First-principles data

r2SCAN with spin–orbit coupling gives Ge4SeS3 (P-1) (remark: The undoped crystal's own electrons and holes change the coefficient by 10 μV/K or more up to 10¹⁸ per cm³ at 900 K, and the second set's often at heavier doping and lower temperature too. Those values hang on the gap, and on giving electrons and holes the same relaxation time. r2SCAN usually makes a gap too narrow. HSE06 gives these bands a gap of 1.60 eV) an intrinsic carrier concentration at 600 K of 5.4e+14 cm^-3 and an intrinsic carrier concentration at 900 K of 7e+16 cm^-3. r²SCAN predicts that NbNiB (Cmcm) has a per-axis rms displacement of Nb atoms from equilibrium at 0 K of 0.030 Å, a per-axis rms displacement of Ni atoms from equilibrium at 0 K of 0.043 Å and a per-axis rms displacement of B atoms from equilibrium at 0 K of 0.053 Å. r²SCAN predicts that BaLaCuO<sub>2</sub>(BO<sub>3</sub>) (P4bm) has a ΔE<sub>hull</sub> of 0.0 meV atom⁻¹, a cohesive energy (E<sub>coh</sub>) of 6.09 eV per atom and a density ρ of 6.12 g cm⁻³. HSE06 with spin–orbit coupling predicts that negative charge carriers (e⁻) in Sr<sub>2</sub>ZnSbP (Cmc2<sub>1</sub>) has a Seebeck coefficient at 900 K and a carrier concentration of 1e+18 cm⁻³ of -59 μV/K, a Seebeck coefficient at 900 K and a carrier concentration of 1e+19 cm⁻³ of -376 μV/K, a Seebeck coefficient at 900 K and a carrier concentration of 1e+20 cm⁻³ of -204 μV/K and a Seebeck coefficient at 900 K and a carrier concentration of 1e+21 cm⁻³ of -54 μV/K. r²SCAN gives the S 2p core level of Sc3Se3S (I4132) (reference: 2H-TaS2, in space group 194) a core-level binding energy referenced to the Fermi level of 162.88 eV, a chemical shift of the core level of 2.07 eV, an initial-state BE shift of 1.80 eV and a final-state contribution to the CLS of 0.28 eV. r²SCAN predicts that ordered Hf<sub>0.5</sub>Zr<sub>0.5</sub>O<sub>2</sub> (I4<sub>1</sub>md) has a cohesive energy with SOC of 7.56 eV per atom. HSE06 gives PrBS3 (Pna21) a high-frequency relative permittivity of 5.80, a refractive index n of 2.41, a n<sub>max</sub> − n<sub>min</sub> of 0.111, a below-gap reflectance of 0.171 and an α<sub>el</sub> of 15.3 Å³ per formula unit. HSE06 with spin–orbit coupling predicts that electrons in ZnSiAsP (Cc) has a Seebeck coefficient at 600 K and a carrier concentration of 1e+18 cm⁻³ of -557 μV/K, a Seebeck coefficient at 600 K and a carrier concentration of 1e+19 cm⁻³ of -363 μV/K, a Seebeck coefficient at 600 K and a carrier concentration of 1e+20 cm⁻³ of -191 μV/K and a Seebeck coefficient at 600 K and a carrier concentration of 1e+21 cm⁻³ of -67 μV/K.